Task: estimate the PBEsol result for HfTiPd₂Cd₂Zn₂ (Pmm2, no. 25) (2/2 SL).
Answer: heat of formation -0.2 eV atom⁻¹

Task: estimate the PBEsol result for Cd₂SSe (P3m1, no. 156).
Answer: hole effective mass (harmonic mean over directions) 0.218 mₑ

Task: estimate the PBEsol result for ZrPtSi2 (Pmn21).
Answer: heat of formation -0.8 eV atom⁻¹

Task: estimate the rSCAN result for PdPtGeSi (Pm, no. 6) (1/1 SL).
Answer: density of states within about 0.4 eV of the Fermi energy 0.247 states/eV per atom